orthorhombic VSiB [Cmcm], compare: mixture by BEEF-vdW against the same mixture => energy in BEEF-vdW above the mixture of its competing phases 17 meV per atom
B2 iron rhodium [Pm3̄m] by DFT-PBEsol => density 10.29 g/cm³, states at Fermi level 0.35 per eV per atom
cubic Li₂CdGe (lithium cadmium germanide) [F4̄3m] by DFT-PBEsol => volume 16.4 Å³/atom
orthorhombic calcium stannate (CaSnO₃) [Pnma] by r2SCAN, of the electrons alone, at long wavelengths => refractive index 1.984, birefringence 0.011
orthorhombic MoMn₂B₄ (molybdenum manganese boride) [Immm] by DFT-PBEsol => phonon-limited resistivity at 300 K along the best direction 11.42 μΩ cm, mean spin polarisation of a current that phonons alone scatter 33 %, size of the mean spin polarisation of a current that phonons alone scatter 33 %, largest spin polarisation along any direction of a current that phonons alone scatter 46 %
orthorhombic Rb₂BaHg₂F₄ (rubidium barium mercury fluoride) [Cmmm] by r2SCAN+rVV10 => net magnetic moment 0.00 μB/atom
tetragonal AgK₂AsCl₆ [I4/m] by r2SCAN+rVV10 => density 3.05 g/cm³, energy above competing phases 7 meV/atom, cohesive energy 3.01 eV/atom
orthorhombic thallium fluoride (TlF) [Pmmn] by DFT-r2SCAN => formation energy -1.82 eV/atom; vs measured: TlF (Pbcm): formation enthalpy = -324.7 kJ/mol (298 K)
tetragonal intermetallic LiIrSn₄ [I4/mcm] by r2SCAN, for the best-conducting or the mean polarisation => energy of the lowest plasmon for the best-conducting or the mean polarisation 14.88 eV
Y2Mo3Sn4 [Immm], wavelength: 250, thickness: 10 by DFT-r2SCAN => least plasma energy over polarisations 0.78 eV, ratio of the second-greatest to the greatest of the three principal plasma energies 0.85
monoclinic Ag₂ZrBr₆ (silver zirconium bromide) [C2/m] by DFT-r2SCAN => electronic permittivity by r2SCAN 4.25
rhombohedral TlAgTe₂ (thallium silver telluride) [R3̄m] by DFT-PBE => net magnetic moment 0.00 μB/atom
rhombohedral Cd₂YSbO₆ [R3] by DFT-HSE06 => calculated band gap 3.54 eV
monoclinic Ba₆P₂NCl₃ [C2/m] by DFT-r2SCAN => calculated Kane energy of the transition across the least direct gap 0.41 eV
rhombohedral intermetallic RuIr [R3̄m] by DFT-r2SCAN => formation energy -0.01 eV/atom
rhombohedral ScInS₂ (scandium indium sulfide) [R3̄m] by r2SCAN+rVV10 => density 4.17 g/cm³, energy above competing phases 46 meV/atom, cohesive energy 4.77 eV/atom
cubic PtBaPH [P2₁3] by DFT-r2SCAN => energy above competing phases 94 meV/atom
α-manganese sulfide [Fm3̄m] by r2SCAN+rVV10, averaged at 300 K => mean hole mass 0.43 mₑ
trigonal HgAsO₃ [P3̄1m] by r2SCAN+rVV10 => hole mass in the heaviest direction 1.83 mₑ, holes' distance to the next band at their edge 0.97 eV, electrons' least distance to the next band, among the states near their edge 3.61 eV, holes' least distance to the next band, among the states near their edge 0.79 eV
trigonal NbTiB₂Cl₂ [P3m1] by DFT-PBEsol => net magnetic moment 0.00 μB/atom
CeRuN2H [P4/mmm] by DFT-r2SCAN (remark: the magnetic order is undecided) => largest atomic moment 0.37 μB, magnetisation 0.21 T, size of the spin polarisation at Fermi level 10 %, lead of parallel spins over the best other order 1 meV per magnetic atom
La3PdIn5 [P-62m] by phonons alone in PBEsol, at 300 K => mean free path of electrons at 300 K 6.4 nm
orthorhombic NbIrSi (niobium iridium silicide) [Pnma] by DFT-r2SCAN => reflectance at 58.4 nm by TDDFT 28.2 %, reflectance at 30.4 nm by TDDFT 2.85 %, depth of absorption at 58.4 nm by TDDFT 8.3 nm, depth of absorption at 30.4 nm by TDDFT 8.9 nm
ullmannite-type IrBiTe by rev-vdW-DF2 => net magnetic moment 0.00 μB/atom
ScBr2 [P-3m1], wavelength: 633, thickness: 10 by r2SCAN+rVV10 => yellowness b* 5, chroma C* 29, share of sunlight that a flat surface absorbs 61 %, share of daylight that a film 10 nm thick passes 96 %, width of the hyperbolic range of photon energy 1.57 eV
monoclinic NaNbO₄H₂ [Pc] by r2SCAN, static, by perturbation theory => powder-averaged static d 6.71 pm/V, largest static d for like polarisations 12.97 pm/V
LiPtH [P4/mmm] by phonons alone in PBEsol, at 300 K, with spin-orbit coupling => phonon-limited resistivity at 300 K, with spin-orbit coupling 3.10 μΩ cm, mean free path of electrons at 300 K, with spin-orbit coupling 26.5 nm
orthorhombic ScCrC₂ (scandium chromium carbide) [Pmmn] by DFT-r2SCAN => root-mean-square Fermi velocity 3.48 10⁵ m/s
orthorhombic intermetallic Y₂PtAg [Pmc2₁] by DFT-r2SCAN => formation energy -0.84 eV/atom
trigonal cesium hexafluoroplatinate(IV) (Cs₂PtF₆) [P3̄m1] by r2SCAN+rVV10 => formation energy -2.44 eV/atom
orthorhombic CsYCdSe₃ (cesium yttrium cadmium selenide) [Cmcm], gap: own, wavelength: 589, thickness: 500 by r2SCAN+rVV10 with independent particles and r2SCAN+rVV10's gap, where absorption reaches 1 per μm => photon energy at which absorption reaches 1 per μm 2.77 eV
Ba2SrTeO6 [R-3] by r2SCAN+rVV10 => formation energy -2.64 eV/atom